DFT results

[HSE12s] fluorite-type Al2Cu: density of electronic states g(E) within roughly 0.4 eV on either side of the Fermi level = 0.239 states/eV per atom
[r2SCAN meta-GGA] TaTiCo2 (space group P4/mmm), 1 + 1 superlattice: density of electronic states g(E) within roughly 0.4 eV on either side of the Fermi level = 0.661 states/eV per atom, near-EF spin polarization = 71.66 %, largest on-site spin moment = 1.561 μB
[DFT (PBEsol)] Ag2Mg2AsP (space group P4/nmm, #129), 2 + 2 superlattice: Voigt–Reuss–Hill shear modulus = 31.22 GPa, Hill-averaged Young's modulus = 83.08 GPa, stiffness matrix element C11 = 126.1 GPa, stiffness matrix element C12 = 43.64 GPa, stiffness matrix element C13 = 68.02 GPa, stiffness matrix element C33 = 129.6 GPa
[DFT (PBEsol)] RhIrCr2Nb4 (space group P4/mmm, #123), 2 + 2 superlattice: formation energy from the elements = -0.20 eV/atom
[DFT (PBEsol)] PdCuSe4 (space group P2/m): transverse elastic wave velocity in the polycrystal = 2.020 km s⁻¹, θD from the mean sound velocity = 250.0 K
[MS0] MoCrO4 (space group R3m, #160), 1 + 1 superlattice: density of electronic states g(E) within roughly 0.4 eV on either side of the Fermi level = 0.127 states/eV per atom
[HSE06 hybrid DFT] TaNbRu2Co2Al2 (space group P-4m2), 1 + 1 superlattice (remark: doubtful: it includes the strain energy of another functional's geometry): formation energy from the elements = -0.71 eV/atom
[DFT (PBEsol)] Cu3KCs2AsP (space group R3m, #160): formation energy from the elements = -0.23 eV/atom